Calculated properties

ordered BaIn2.5AlGa0.5 (space group P-4m2) | TM (remark: doubtful: it includes the strain energy of another functional's geometry) | ΔH_mix relative to Ba2In5Al3 (P-4m2) and Ba2In5Ga3 (P-4m2) -0.812 meV/atom